crystal	symmetry	system	functional	theoretical band gap [eV]	experimental value
Ag2CuIn	P3m1	+6.75% shear strain between [11-20] and [0001]	rev-vdW-DF2	0.00	-
rock-salt titanium nitride	Fm-3m	+2% uniaxial strain along [001], other dimensions held	WC	0.00	unstrained TiN (rock-salt (B1), Fm-3m): band gap = 0 eV (a metal, no gap)
titanium orthosilicate	P-6m2	-	AM05	3.84	-
rock-salt LaSb	Fm-3m	+1% biaxial strain in the (001) plane	WC+SOC	0.00	unstrained LaSb (NaCl type, Fm-3m): band gap = 0 eV (a metal, no gap)